Calculated properties

| Crystal | Symmetry | Case | Functional | Remark | E_seg per Cr atom (bulk → relaxed cleavage surface, negative values weaken cohesion) [eV] | Relative change in relaxed work of separation with respect to the pure crystal [%] | Energy per unit cross-sectional area to cleave into two relaxed surfaces [J m-2] |
|---|---|---|---|---|---|---|---|
| cubic TiN | No. 225 | (100) cleavage with Cr replacing Ti atoms at the fracture plane, 2.79 Cr/nm² (1 per 4 in-plane primitive cells), charge-neutral cell, cleaved between planes 2.12 Å apart, Ti and N in the outermost layer of both faces | PBEsol on rescaled r2SCAN geometries | not checked against measurements | 0.05 | 0.8 | 3.00 |